Simulation summary

According to r²SCAN on r²SCAN+rVV10 geometries, the reaction Si-C + H2S → Si-SH + H-C of one molecule with one Si-C bond in non-crystalline SiCN hydrogenated to 39 at.% H (cell formula Si36N22C28H54) (at one 1.92 Å bond picked for a low transition state, with the attacked Si bonded to 2 N and 2 C, and the leaving C to 1 H and 3 Si at angles of 93°, 102° and 146° to the bond) (remark: barely checked against measurements; the glass is a bond-switching model; probably about 0.2 eV too low, to judge by coupled cluster on molecules; a higher saddle may lie on the way) has a relative TS energy ΔETS (w.r.t. the gas-phase reactant and guest-free glass) of 0.94 eV and an activation barrier ΔE‡ referenced to the molecule's most stable precursor state at the bond of 1.12 eV.

At the r²SCAN+rVV10 level, the reaction [C2H5S]* + MoCl5 → Cl* + [C2H5S]MoCl4 at a full inhibitor layer of ethanethiol (bound by EtSH + OH* → C2H5S* + H2O; 4.5 per nm²) on a-Al2O3 (7.2 OH/nm²) (1.11 nm² cell) (remark: not checked against measurements; from a constrained structure, not a true saddle; one patch of a glass that a learned potential made; the slab has a lower form) shows a saddle-point energy relative to the isolated reactants of -0.89 eV and a transition-state energy relative to the adsorbed state of 0.30 eV.